According to DFT-r2SCAN, intermetallic AgTaNb2W4 [C2/m, monoclinic] has a mean distance d_avg of the 8 nearest atoms from the Ag site of 2.811 Å.